Calculated properties

Cd3HgS4 in P3m1 by PET-OMAD-S (machine-learned potential) => mean lattice thermal conductivity at 300 K 3.218 W/(m K), lattice thermal conductivity across the c axis at 300 K 3.665 W/(m K), lattice thermal conductivity along the c axis at 300 K 2.322 W/(m K), mean lattice thermal conductivity at 300 K with a single isotope of each element 3.293 W/(m K)